Formula  Space group  Case  experiment  Method  Result
Zn2GaAl3O8  Cm  -1% uniaxial strain along [001]  -  PBE  lattice constant a 17.38 Å; lattice constant b 3.137 Å; lattice constant c 5.347 Å; density 4.692 g/cm³; mean distance to the nearest neighbour 1.919 Å; shortest distance from Ga to its first shell of neighbours 1.830 Å
Hf3SSe5  R3, no. 146  -  -  r2SCAN+D3(BJ)  mean electron effective mass 0.51 electron masses
Sn2SSe2Te  P3m1, no. 156  -  -  rVV10  lattice constant a 3.936 Å; lattice constant c 12.59 Å; density 5.458 g/cm³; mean distance to the nearest neighbour 2.815 Å
Cd5ZnSSe5  Cm, no. 8  -  -  PET-OMat-S (machine-learned potential)  volume 28.2 Å³ per atom
BaSrPdO3  Imm2  at 6 GPa  -  PBEsol  volume 15.3 Å³ per atom
Pb4SSeTe2  C2/m, no. 12  -  -  MACE-MPA-0 (machine-learned potential)  bulk modulus 41 GPa
CdHgZnS3  Imm2, no. 44  -  -  LDA  mean electron effective mass 0.08 electron masses
SnGeSeS3  P1, no. 1  -1.5% uniaxial strain along [001]  -  PBEsol  longest distance from Sn to its first shell of neighbours 2.539 Å; mean transverse strain 0.777 %
Ga3AlN3As  P3m1, no. 156  -  -  LDA  volume 13.1 Å³ per atom
Zn10SSe8Te  Cm, no. 8  -1% biaxial strain in the (001) plane  -  PBEsol  volume 22.3 Å³ per atom
FePtCo6  P4/mmm, no. 123  -  -  PBEsol  net magnetic moment 1.60 μB per atom
wurtzite aluminum phosphide  -  -  AlP (F-43m): band gap = 2.45 eV (300 K)  GW (G₀W₀@PBE)  computed band gap 2.80 eV